First-principles data

Task: estimate the r²SCAN+rVV10 result for the band of the O-H stretch of OH bonded to Hf (mixed with the O-H stretch of OH bonded to Hf and In; one mode per cell) at the reacting site after the step Hf-O-H* + InMe3 → Hf-O-InMe2* + CH4 (earlier: HfCl4 binds at O-H and loses Cl as HCl, then H2O replaces the grafted group's Cl with OH, releasing HCl (three times)) on hydroxylated (101) face of α-cristobalite SiO2 with 4.9 OH nm⁻² present as single silanols (1.6 nm² cell) (remark: the product may have lower forms).
Answer: average length of the bonds undergoing the stretching vibration 0.959 Å, Cartesian interatomic force constant along the bond 51.1 eV/Å² and relative weight of the specified vibration in the band 68 %